First-principles data

Task: estimate the r2SCAN+rVV10 result for a slab model of the monoclinic Hf₀.₅Zr₀.₅O₂ (110) surface (P21/c, free-standing, 8 cation layers) (alternating Hf and Zr planes, 3 HF adsorbed per 38 Å² cell on each surface) (remark: not checked against measurements; sensitive to the arrangement of H; the k-mesh can miss a band edge).
Answer: electron affinity from the bulk band edge for the surface with the higher vacuum level 3.75 eV and electron affinity χ of the lower-E_vac face, referenced to the bulk conduction band minimum 3.63 eV

Q: What does hybrid DFT (HSE06) give for a Si vacancy near the interface of HfO2/SiO2 on Si(110) (2.8 Å into the Si from interface 1, the upper (110) face of Si against SiO2, at a site bonded to 4 Si) (remark: one site in one model; shallow levels aren't counted)?
A: The q for all EF within the Si band gap is 0.00 e.